According to r2SCAN on HSE06 geometries, the point defect Vac_O in rutile titanium dioxide (charge 0, spin 1, about C1 symmetry, nucleus: Ti with 6 O at 2.00 to 2.03 Å, with the most spin) (remark: hardly checked against measurements for such a metal; much of the isotropic part may be the PAW potential's error; the orbital term is left out, and may be large; in a test radical the isotropic part was over 25% off the all-electron value) has a ⁴⁷Ti isotropic hyperfine coupling constant of 4.33 MHz.